First-principles data

At the LAK on r2SCAN geometries level, a Zn atom (bonded to 4 O; 3.96 Å from the defect) at interstitial H (charge -1; as H on metal; nearest metals Ga at 1.6 Å, Zn at 2.0 Å, Ga at 2.8 Å, In at 3.0 Å and Ga at 3.3 Å) in amorphous InGaZnO4 (remark: such values missed their lab check; a learned potential made the glass; usually not the lowest form at this charge; includes a lasting rearrangement of the glass) shows a quadrupole coupling C_Q of ⁶⁷Zn of 30.8 MHz.

At the HSE06 on r2SCAN geometries level, a Zn atom (bonded to 4 O at 1.94 to 2.08 Å) (the higher in coupling of 2 such) in amorphous oxide with a metal composition of In:Ga:Zn = 2:1:2 (defect-free, melt-quenched sample 1) (remark: such values missed their lab check; a learned potential made the glass) shows a quadrupole coupling C_Q of ⁶⁷Zn of 29.0 MHz.

At the HSE06 on r2SCAN geometries level, a Zn atom (bonded to 4 O at 1.95 to 2.06 Å) (the lower in coupling of 2 such) in amorphous gallium-zinc oxide (1:5 Ga:Zn) (defect-free, melt-quenched sample 2) (remark: such values missed their lab check; a learned potential made the glass) shows a quadrupole coupling C_Q of ⁶⁷Zn of -21.0 MHz.

At the HSE06 on r2SCAN geometries level, a Zn atom (bonded to 4 O; to 5 O without the defect; 2.33 Å from the defect) at interstitial H (charge -1; as H on metal; nearest metals Zn at 1.6 Å, Zn at 1.8 Å, Zn at 2.3 Å, Zn at 3.1 Å and In at 3.3 Å) in amorphous indium-zinc oxide (1:2 In:Zn) (remark: such values missed their lab check; a learned potential made the glass; usually not the lowest form at this charge; includes a lasting rearrangement of the glass) shows a quadrupole coupling C_Q of ⁶⁷Zn of 17.9 MHz.

At the HSE06 on r2SCAN geometries level, a Zn atom (bonded to 4 O; 3.70 Å from the defect) at an O vacancy (charge +2; the missing O was bonded to 4 Zn; nearest metals Zn at 2.4 Å, Zn at 2.5 Å, Zn at 2.5 Å, Zn at 2.6 Å and Zn at 2.8 Å) in amorphous indium-zinc oxide (1:3 In:Zn) (remark: such values missed their lab check; a learned potential made the glass) shows a quadrupole coupling C_Q of ⁶⁷Zn of 16.6 MHz.

At the HSE06 on r2SCAN geometries level, a Zn atom (bonded to 5 O; 3.36 Å from the defect) at interstitial H (charge -1; as H on metal; nearest metals Ga at 1.5 Å, Ga at 2.3 Å, Zn at 2.5 Å, Zn at 3.0 Å and Ga at 3.1 Å) in amorphous oxide with a metal composition of In:Ga:Zn = 1:1:4 (remark: such values missed their lab check; a learned potential made the glass; usually not the lowest form at this charge) shows a quadrupole coupling C_Q of ⁶⁷Zn of -19.1 MHz.

According to HSE06 on r2SCAN geometries, a Zn atom (bonded to 4 O at 1.89 to 2.00 Å) in amorphous oxide with a metal composition of In:Ga:Zn = 1:1:2 (defect-free, melt-quenched sample 6) (remark: such values missed their lab check; a learned potential made the glass; the sign means little, as η is near 1) has a quadrupole coupling C_Q of ⁶⁷Zn of -12.3 MHz.

According to r²SCAN, a Zn atom (bonded to 4 O; 3.91 Å from the defect) at an O vacancy holding one H (charge -1; as H on metal; the missing O was bonded to 2 In and 1 Ga; nearest metals Ga at 2.0 Å, In at 2.7 Å, In at 3.0 Å, In at 3.1 Å and In at 3.4 Å) in amorphous In-Ga-Zn oxide (In:Ga:Zn = 10:1:1) (remark: such values missed their lab check; a learned potential made the glass; it may ionize in a larger cell; metals trap two of the electrons, and in HSE06 such forms are almost never as stable as charge +1; includes a lasting rearrangement of the glass) has a quadrupole coupling C_Q of ⁶⁷Zn of 12.2 MHz and a field-gradient asymmetry η of 0.72.

At the r²SCAN level, a Zn atom (bonded to 4 O; 3.32 Å from the defect) at an O vacancy (charge +2; the missing O was bonded to 2 In, 1 Ga and 1 Zn; nearest metals In at 2.0 Å, Zn at 2.2 Å, Ga at 2.3 Å, In at 2.7 Å and Zn at 3.3 Å) in amorphous oxide with a metal composition of In:Ga:Zn = 1:3:6 (remark: such values missed their lab check; a learned potential made the glass; includes a lasting rearrangement of the glass) shows a quadrupole coupling C_Q of ⁶⁷Zn of 23.2 MHz and a field-gradient asymmetry η of 0.55.

According to HSE06 on r2SCAN geometries, a Zn atom (bonded to 4 O at 1.92 to 1.99 Å) in amorphous oxide with a metal composition of In:Ga:Zn = 1:3:2 (defect-free, melt-quenched sample 7) (remark: such values missed their lab check; a learned potential made the glass) has a quadrupole coupling C_Q of ⁶⁷Zn of 9.8 MHz.

At the r²SCAN level, a Zn atom (bonded to 5 O; to 4 O without the defect; 2.62 Å from the defect) at an O vacancy holding two H (charge +2; as one H on metal and a hydroxyl; the missing O was bonded to 2 Ga and 1 Zn; nearest metals Ga at 1.7 Å, Ga at 2.1 Å, Zn at 2.2 Å, Zn at 3.3 Å and Zn at 3.5 Å) in amorphous Ga-Zn oxide (Ga:Zn = 1:1) (remark: such values missed their lab check; a learned potential made the glass) shows a quadrupole coupling C_Q of ⁶⁷Zn of -38.2 MHz and a field-gradient asymmetry η of 0.34.

According to r²SCAN, a Zn atom (bonded to 4 O; 3.86 Å from the defect) at an O vacancy (charge +2; the missing O was bonded to 3 In and 1 Zn; nearest metals In at 2.4 Å, In at 2.5 Å, Zn at 2.7 Å, In at 2.9 Å and Zn at 3.1 Å) in amorphous In-Ga-Zn oxide (In:Ga:Zn = 5:1:6) (remark: such values missed their lab check; a learned potential made the glass) has a quadrupole coupling C_Q of ⁶⁷Zn of -12.9 MHz and a field-gradient asymmetry η of 0.40.

According to HSE06 on r2SCAN geometries, a Zn atom (bonded to 4 O; 3.94 Å from the defect) at an O vacancy (charge 0; the missing O was bonded to 2 In and 1 Zn; nearest metals In at 1.7 Å, Zn at 2.0 Å, In at 2.2 Å, In at 3.1 Å and Zn at 3.8 Å) in amorphous indium-zinc oxide (1:1 In:Zn) (remark: such values missed their lab check; a learned potential made the glass) has a quadrupole coupling C_Q of ⁶⁷Zn of 28.2 MHz.

At the r²SCAN level, a Zn atom (bonded to 4 O; 3.90 Å from the defect) at interstitial H (charge -1; as H on metal; nearest metals Zn at 1.7 Å, Zn at 1.7 Å, In at 2.7 Å, In at 3.0 Å and Zn at 3.0 Å) in amorphous In-Zn oxide (In:Zn = 1:5) (remark: such values missed their lab check; a learned potential made the glass; usually not the lowest form at this charge; the sign means little, as η is near 1) shows a quadrupole coupling C_Q of ⁶⁷Zn of 13.3 MHz and a field-gradient asymmetry η of 0.95.

At the r²SCAN level, a Zn atom (with a share of the trapped electrons; neighbours O at 2.04, 2.04 and 2.07 Å; nearest metal Zn at 2.43 Å; 3.61 Å from the defect) at interstitial H (charge -1; as a hydroxyl; nearest metals Zn at 2.3 Å, Zn at 2.4 Å, Zn at 2.5 Å, In at 2.5 Å and Zn at 2.7 Å) in amorphous oxide with a metal composition of In:Ga:Zn = 2:1:3 (remark: such values missed their lab check; a learned potential made the glass; it may ionize in a larger cell; metals trap two of the electrons, and in HSE06 such forms are almost never as stable as charge +1; includes a lasting rearrangement of the glass) shows a quadrupole coupling C_Q of ⁶⁷Zn of -8.3 MHz and a field-gradient asymmetry η of 0.65.

At the LAK on r2SCAN geometries level, a Zn atom (bonded to 5 O; 2.59 Å from the defect) at interstitial H (charge -1; as a hydroxyl; nearest metals Zn at 2.5 Å, Zn at 2.6 Å, In at 2.6 Å, In at 2.6 Å and In at 2.8 Å) in amorphous indium-zinc oxide (2:1 In:Zn) (remark: such values missed their lab check; a learned potential made the glass; it may ionize in a larger cell; metals trap two of the electrons, and in HSE06 such forms are almost never as stable as charge +1; includes a lasting rearrangement of the glass) shows a quadrupole coupling C_Q of ⁶⁷Zn of -3.1 MHz.

According to r2SCAN with semicore states, a Zn atom (bonded to 4 O at 1.98 to 2.03 Å) in amorphous oxide with a metal composition of In:Ga:Zn = 1:2:1 (defect-free, melt-quenched sample 3) (remark: such values missed their lab check; a learned potential made the glass) has a quadrupole coupling C_Q of ⁶⁷Zn of 27.4 MHz.

According to r²SCAN, a Zn atom (bonded to 4 O; 2.92 Å from the defect) at interstitial H (charge -1; as a hydroxyl; nearest metals Zn at 2.5 Å, Ga at 2.6 Å, Zn at 2.6 Å, Zn at 2.6 Å and In at 2.7 Å) in amorphous In-Ga-Zn oxide (In:Ga:Zn = 3:1:2) (remark: such values missed their lab check; a learned potential made the glass; it may ionize in a larger cell; metals trap two of the electrons, and in HSE06 such forms are almost never as stable as charge +1; includes a lasting rearrangement of the glass) has a quadrupole coupling C_Q of ⁶⁷Zn of 27.6 MHz and a field-gradient asymmetry η of 0.24.